HSE06 on r²SCAN geometries run on SiC in P63mc, interstitial C at the Si core of the Frank partial of vacancy type, 4H polytype, Burgers vector 1/4[0001], line along ⟨11-20⟩, fault plane (0001), lowest core structure found, one defect per 12.3 Å of line (remark: the same calculation in r2SCAN missed its lab check in Si; may include the metastable core's own relaxation) finished: binding energy to the dislocation (positive if they attract, charge 0) = 5.70 eV, binding energy to the dislocation (positive if they attract, charge +2) = 5.41 eV, binding energy to the dislocation (positive if they attract, charge -1) = 6.28 eV
r²SCAN on PBEsol geometries run on cubic elemental tantalum in Im-3m, Co_Ta at the 1/2⟨111⟩ edge dislocation, b = 1/2⟨111⟩, line direction ⟨112⟩, slip plane (110), defect spacing of 8.0 Å along the line (remark: this method missed its lab check) finished: binding energy to the dislocation (positive if they attract) = 0.78 eV
r2SCAN run on GaN in P63mc, Co on Ga's site at the threading edge (a-type) dislocation, Burgers vector 1/3⟨11-20⟩, line along [0001], glide plane (1-100), core structure: 8 ring, one defect per 10.4 Å of line (remark: this method missed its lab check in Si; the clean core has a lower form, which was corrected for) finished: binding energy to the dislocation (positive if they attract, charge -1) = 0.89 eV, binding energy to the dislocation (positive if they attract, charge 0) = 1.09 eV
r2SCAN run on cubic elemental silicon in Fd-3m, Si-site Ti impurity at the 90-degree Shockley partial dislocation, Burgers vector 1/6⟨112⟩, line along ⟨110⟩, glide plane (111), core structure: glide set, with the single-period reconstruction, one defect per 15.4 Å of line (remark: this method missed its lab check; the clean core has a lower form, which was corrected for) finished: binding energy to the dislocation (positive if they attract, Fermi level 0.08 eV above the valence band) = 1.45 eV, binding energy to the dislocation (positive if they attract, Fermi level 0.59 eV above the valence band) = 1.45 eV
HSE06 on r²SCAN geometries run on cubic indium monophosphide in F-43m, O_i at the P-terminated core of the 30° Shockley partial, Burgers vector 1/6⟨112⟩, line along ⟨110⟩, glide plane (111), core structure: glide set, with its core atoms paired along the line, one defect per 16.7 Å of line (remark: the same calculation in r2SCAN missed its lab check in Si) finished: binding energy to the dislocation (positive if they attract, Fermi level 0.55 eV above the valence band) = 0.87 eV, binding energy to the dislocation (positive if they attract, Fermi level 1.29 eV above the valence band) = 1.25 eV
PBEsol run on cubic aluminium in Fm-3m, Os_Al at the 1/2⟨110⟩ edge dislocation, b = 1/2⟨110⟩, line direction ⟨112⟩, slip plane (111), defect spacing of 9.8 Å along the line (remark: the same calculation in r2SCAN missed its lab check) finished: binding energy to the dislocation (positive if they attract) = 0.22 eV
HSE06 on r²SCAN geometries run on ZnO in P63mc, interstitial Na at the threading edge (a-type) dislocation, Burgers vector 1/3⟨11-20⟩, line along [0001], glide plane (1-100), core structure: 8 ring, one defect per 10.4 Å of line (remark: the same calculation in r2SCAN missed its lab check in Si; the core shifts or is rebuilt, so it depends on the defects' spacing) finished: binding energy to the dislocation (positive if they attract, Fermi level 0.21 eV above the valence band) = 1.60 eV, binding energy to the dislocation (positive if they attract, Fermi level 2.45 eV above the valence band) = 1.60 eV
r2SCAN run on cubic gallium monoarsenide in F-43m, V_Ga at the As core of the full 60° dislocation, Burgers vector 1/2⟨110⟩, line along ⟨110⟩, glide plane (111), core structure: glide set, with a 5/7 ring and a single period, one defect per 16.0 Å of line (remark: this method missed its lab check in Si; includes the potential of a charged line, which depends on the cell) finished: binding energy to the dislocation (positive if they attract, Fermi level 0.16 eV above the valence band) = 2.60 eV, binding energy to the dislocation (positive if they attract, Fermi level 0.72 eV above the valence band) = 1.43 eV
HSE06 on r²SCAN geometries run on cubic germanium in Fd-3m, chromium impurity on a germanium site at a pure-edge Lomer dislocation, Burgers vector 1/2⟨110⟩, line along ⟨110⟩, glide plane (001), core structure: 5/7 ring, one defect per 16.1 Å of line (remark: the same calculation in r2SCAN missed its lab check in Si; an electronic state is unsure; the crystal between the cell's cores is strongly sheared) finished: binding energy to the dislocation (positive if they attract, Fermi level 12% of the way up the gap, charge -2 at the core and 0 in the bulk) = 0.86 eV
r2SCAN run on cubic gallium monophosphide in F-43m, substitutional Ni on the Ga site at the Ga core of the undissociated 60° dislocation, Burgers vector 1/2⟨110⟩, line along ⟨110⟩, glide plane (111), core structure: glide set, with a 5/7 ring and a single period, one defect per 15.4 Å of line (remark: this method missed its lab check in Si) finished: binding energy to the dislocation (positive if they attract, Fermi level 0.22 eV above the valence band) = 0.92 eV, binding energy to the dislocation (positive if they attract, Fermi level 1.11 eV above the valence band) = 0.82 eV
HSE06 on r²SCAN geometries run on hexagonal aluminium nitride in P63mc, S substituting for N at an a-type threading edge dislocation (TED), Burgers vector 1/3⟨11-20⟩, line along [0001], glide plane (1-100), core structure: 4 ring, one defect per 10.0 Å of line (remark: the same calculation in r2SCAN missed its lab check in Si; the clean core has a lower form, which was corrected for; the core shifts or is rebuilt, so it depends on the defects' spacing) finished: binding energy to the dislocation (positive if they attract, Fermi level 0.5 eV above the valence band) = 2.46 eV, binding energy to the dislocation (positive if they attract, Fermi level 3.72 eV above the valence band) = 2.84 eV
dielectric-dependent r²SCAN hybrid on r²SCAN geometries run on cubic gallium(III) antimonide in F-43m, Be substituting for Ga at the Ga core of a 30° Shockley partial, Burgers vector 1/6⟨112⟩, line along ⟨110⟩, glide plane (111), core structure: glide set, with its core atoms paired along the line, one defect per 17.3 Å of line (remark: the same calculation in r2SCAN missed its lab check in Si; only the best place tried, as it's hardly bound or is repelled; includes the potential of a charged line, which depends on the cell; an electronic state is unsure) finished: binding energy to the dislocation (positive if they attract, charge -1) = -0.08 eV